| Crystal | Case | Theory | H–N distance (3rd to 4th nearest N among the neighbors of H and of its initial site) [angstrom] | Longitudinal spring constant between hydrogen and its 3rd through 4th nearest nitrogen atoms among the neighbors of its relaxed and initial positions [eV/Å²] | Hydrogen–aluminum separation for the 4th closest Al in the combined coordination environment of H and its unrelaxed site [angstrom] | Stretching constant k(H–Al) for the 4th nearest Al among atoms neighboring H or its starting site [eV/Å²] | Hydrogen–aluminum separation for the 5th closest Al in the combined coordination environment of H and its unrelaxed site [angstrom] | Stretching constant k(H–Al) for the 5th nearest Al among atoms neighboring H or its starting site [eV/Å²] |
|---|---|---|---|---|---|---|---|---|
| AlN | hydrogen-on-nitrogen substitution (HN), charge-neutral defect, H relaxed from the lattice site to an interstitial-like position next to a vacancy | DFT-r2SCAN | 2.31 | 2.7 | 3.22 | 0.0 | 3.25 | -0.1 |